1. clean Pt(111), surface Pt atom (bonded to 9 Pt, and to Cl of the adsorbate; level with the adsorbate-free surface's top heavy atom; one of 4 alike) beside the adsorbed product of the step BCl3 → BCl2* + Cl*, 0.94 nm⁻² coverage: r2SCAN+rVV10 (remark: the program warned about the relaxation's electronic state; the product may have lower forms) minimum Pt–Pt bond length 2.67 angstrom, maximum Pt–Pt bond length 3.02 angstrom, surface–adsorbate Pt–Cl bond length 2.47 angstrom